{"compound": "GaAl2Pd3Zr3", "space_group": "Ama2", "method": "OFR2", "remark": "doubtful: it includes the strain energy of another functional's geometry", "energy measured from that of the Amm2 ordering with an unlike-pair fraction of 33% [meV/atom]": 2.235}